Calculated properties

* Pb4Cu2SeTe5 in P3m1, No. 156: TASK density of states within about 0.4 eV of the Fermi level 0.410 states/eV per atom
* ScGaAl2N4 in Cmmm: HLE17 mean electron effective mass 0.66 electron masses
* Zr3PtCu2Zn3 in P-62m, No. 189: PET-OMat-S (machine-learned potential) (remark: doubtful: it relaxed to a cell whose proportions differ from the given one's by over 8%) elastic constant C44 70.34 GPa, Poisson's ratio (Hill average) 0.348, longitudinal speed of sound in a polycrystal 4.615 km/s, transverse speed of sound in a polycrystal 2.228 km/s, elastic Debye temperature 290.8 K
* Pd3In in R-3m, No. 166: DFT (PBEsol) density of states within about 0.4 eV of the Fermi level 0.784 states/eV per atom, highest zone-centre vibration of the computed cell 205.0 cm⁻¹
* tantalum pentoxide (Ta2O5) in Pmmn, No. 59, at a pressure of 5 GPa: PBE0 computed band gap 4.39 eV [experiment: Ta2O5 (orthorhombic) at ambient pressure: band gap 4.1 eV]
* Ta5Pt in C2/m, No. 12, biaxially strained by +1.5% in the (100) plane: r2SCAN+D3(BJ) volume 17.5 Å³ per atom
* La6Al2O in Fm-3m, +1.5% uniaxial strain along [110], other dimensions held: HISS (remark: without LO-TO splitting) highest zone-center phonon frequency 305 cm⁻¹
* Zr3Ti3Ge2Sb in P-62m: DFT (PBEsol) lowest optical phonon at the zone centre (negative if imaginary) 107.3 cm⁻¹